Simulation summary

At the r2SCAN+rVV10 level, CH3F on hydroxylated monoclinic ZrO2(-111) with 4.5 bridging OH per nm² (molecularly adsorbed at 0.75 per nm²) shows an adsorbate net charge from Bader analysis of -0.01 e and a vacuum energy level shift on adsorption of -0.34 eV.
According to rev-vdW-DF2, CH3C(O)NCH adsorbed on Co(0001) has a q_ads (Bader) of -0.77 e, a work function change upon adsorption at one adsorbate per 0.85 nm² of -1.14 eV and an upper end of the adsorbate's harmonic vibrational spectrum of 3067 1/cm.
According to rev-vdW-DF2, MoO2I2 adsorbed on Mo(110) with an B precoverage of 23.2 nm⁻² (surface cell area 1.12 nm²) has a q_ads (Bader) of -0.54 e, an adsorbate-induced work function change of -0.56 eV and an upper end of the adsorbate's harmonic vibrational spectrum of 990 1/cm.
According to rev-vdW-DF2, Co(Me-amd) adsorbed on Co/Si-terminated CoSi2(110) (Me-amd: N,N'-dimethylacetamidinate) has a q_ads (Bader) of -0.60 e, a work function change upon adsorption at one adsorbate per 1.21 nm² of -1.22 eV and an upper end of the adsorbate's harmonic vibrational spectrum of 3061 1/cm.
According to rev-vdW-DF2, the Si-terminated TiSi(210) slab (bulk axes b < c < a) with adsorbed cyclic CCCHCHCHCH has a q_ads (Bader) of -1.50 e, a work function change upon adsorption at one adsorbate per 0.97 nm² of -0.66 eV and an upper end of the adsorbate's harmonic vibrational spectrum of 3097 1/cm.
At the r2SCAN+rVV10 level, HCOOH on Si(111) whose top Si atoms each carry one H (molecularly adsorbed at 0.87 per nm²) shows an adsorbate net charge from Bader analysis of -0.02 e and a vacuum energy level shift on adsorption of -0.15 eV.
At the r2SCAN+rVV10 level, benzotriazole adsorbed on bare monoclinic WO3(001) (molecularly adsorbed at 0.92 per nm²) shows an adsorbate net charge from Bader analysis of 0.09 e and a vacuum energy level shift on adsorption of -1.35 eV.
At the rev-vdW-DF2 level, Sc(CH3C(CH2)CH3)I2 on Al/Sc-terminated Al3Sc(111) shows a q_ads (Bader) of 0.04 e, a work function change upon adsorption at one adsorbate per 1.16 nm² of -0.61 eV and an upper end of the adsorbate's harmonic vibrational spectrum of 3077 1/cm.
At the r2SCAN+rVV10 level, Mo(CO)6 on partially silylated alpha-cristobalite SiO2(101) with 2.4 OSiMe3 and 2.4 OH per nm² (molecularly adsorbed at 0.61 per nm²) (remark: one of several forms of this termination) shows an adsorbate net charge from Bader analysis of -0.03 e and a vacuum energy level shift on adsorption of 0.08 eV.
According to rev-vdW-DF2, NH3 adsorbed on Ru(0001) precovered with 0.6 cymene per nm² (1.59 nm² cell, cymene: p-cymene) has a q_ads (Bader) of 0.11 e, an adsorbate-induced work function change of -0.38 eV and an upper end of the adsorbate's harmonic vibrational spectrum of 3423 1/cm.
According to rev-vdW-DF2, PO adsorbed on the Al/Ni-terminated NiAl(110) surface has a q_ads (Bader) of -0.83 e, a work function change upon adsorption at one adsorbate per 0.94 nm² of 0.27 eV and an upper end of the adsorbate's harmonic vibrational spectrum of 761 1/cm.
According to r2SCAN+rVV10, W(NtBu)2(NMe2)2 adsorbed on a free monolayer of h-BN (molecularly adsorbed at 0.74 per nm²) has an adsorbate net charge from Bader analysis of 0.00 e and a vacuum energy level shift on adsorption of -0.09 eV.
According to rev-vdW-DF2, BBB adsorbate on the silicon-terminated (111) face of TiSi2 in the C54 structure (remark: the surface itself rearranges) has a q_ads (Bader) of -2.87 e, a work function change upon adsorption at one adsorbate per 1.36 nm² of 0.09 eV and an upper end of the adsorbate's harmonic vibrational spectrum of 988 1/cm.
At the rev-vdW-DF2 level, Zr(CH3)Cp adsorbed on Si-terminated ZrSi2(021) (axes c < a < b) shows a q_ads (Bader) of 0.53 e, a work function change upon adsorption at one adsorbate per 0.92 nm² of -0.81 eV and an upper end of the adsorbate's harmonic vibrational spectrum of 3152 1/cm.
According to r2SCAN+rVV10, acetic acid adsorbed on bare bixbyite In2O3(111) (molecularly adsorbed at 0.56 per nm²) (remark: at best metastable, as a reacted form is lower in r2SCAN+rVV10) has an adsorbate net charge from Bader analysis of -0.16 e and a vacuum energy level shift on adsorption of 0.19 eV.
At the rev-vdW-DF2 level, Co(CO)2(NO) adsorbed on the Co/Si-terminated CoSi(100) surface (remark: some starts fell apart, so it may be short-lived) shows a q_ads (Bader) of -0.56 e, a work function change upon adsorption at one adsorbate per 1.17 nm² of 0.67 eV and an upper end of the adsorbate's harmonic vibrational spectrum of 2002 1/cm.
At the rev-vdW-DF2 level, CHOH adsorbed on Al/Rh-terminated RhAl(110) shows a q_ads (Bader) of 0.01 e, a work function change upon adsorption at one adsorbate per 1.01 nm² of -0.21 eV and an upper end of the adsorbate's harmonic vibrational spectrum of 3132 1/cm.
According to rev-vdW-DF2, COOH adsorbed on Si-terminated MnP-type RhSi(011) (axes b < a < c) has a q_ads (Bader) of -0.56 e, a work function change upon adsorption at one adsorbate per 1.58 nm² of 0.04 eV and an upper end of the adsorbate's harmonic vibrational spectrum of 3509 1/cm.
According to rev-vdW-DF2, ZnCl adsorbed on W(110) has a q_ads (Bader) of -0.41 e, a work function change upon adsorption at one adsorbate per 1.14 nm² of -0.15 eV and an upper end of the adsorbate's harmonic vibrational spectrum of 235 1/cm.
At the r2SCAN+rVV10 level, atomic Cl adsorbed on hydroxylated monoclinic HfO2(-111), with 2.3 terminal OH, 2.3 bridging OH and 2.3 H2O per nm² (coverage 0.76 per nm²) shows an adsorbate net charge from Bader analysis of -0.48 e, a vacuum energy level shift on adsorption of 0.21 eV and an adsorbate spin magnetic moment from Hirshfeld partitioning (absolute value) of 0.34 Bohr magnetons.
At the rev-vdW-DF2 level, Ni(CH2CHCH)Cp adsorbed on Ni-terminated δ-Ni2Si(100) (axes b < a < c) shows a q_ads (Bader) of -0.72 e, a work function change upon adsorption at one adsorbate per 1.05 nm² of -0.88 eV and an upper end of the adsorbate's harmonic vibrational spectrum of 3097 1/cm.
According to rev-vdW-DF2, CCO adsorbed on Rh(211) precovered with 16.9 O per nm² (1.07 nm² cell) (remark: the surface itself rearranges; the layer rearranges into a lower form than its reference; may include a further rebuilding of the surface; the layer is metastable) has a q_ads (Bader) of -0.20 e, an adsorbate-induced work function change of -0.06 eV and an upper end of the adsorbate's harmonic vibrational spectrum of 2081 1/cm.
At the rev-vdW-DF2 level, CHC* on Si-terminated t-MoSi2(112) shows a q_ads (Bader) of -2.29 e, a work function change upon adsorption at one adsorbate per 1.24 nm² of -0.03 eV and an upper end of the adsorbate's harmonic vibrational spectrum of 3001 1/cm.
At the r2SCAN+rVV10 level, trisilylamine adsorbed on fluorinated β-Ga2O3(010), with 2.9 terminal F and 8.7 bridging F per nm² (coverage 0.73 per nm², intact) (remark: the surface is metastable, as it has a lower form; at best metastable, as a reacted form is lower in r2SCAN+rVV10) shows an adsorbate net charge from Bader analysis of 0.27 e and a vacuum energy level shift on adsorption of -0.94 eV.